First-principles data

compound; system; method; remark; saddle-point energy relative to the isolated reactants [eV]; inhibitor-induced shift in transition-state energy (inhibited minus uninhibited surface, each at its best site) [eV]
amorphous HfO2 with 6.7 OH per 100 Å² of surface; "reaction O-H* + HfCp(NMe2)3 → O-Hf(C5H5)(NMe2)2* + HNMe2 (HfCp(NMe2)3 = (cyclopentadienyl)tris(dimethylamido)hafnium) at a full inhibitor layer of acetic acid (bound by AcOH + OH* → C2H3O2* + H2O; 6.7 per nm²), less one molecule per cell,, 1.19 nm² cell"; HSE06-D3(BJ)//r²SCAN+rVV10; "not checked against measurements; a surface atom is drawn up, over an unknown barrier; from a constrained structure, not a true saddle; one patch of a glass that a learned potential made; the inhibitors move aside, over an unknown barrier; the top may be a constrained point on the way into the layer"; 1.33; 3.08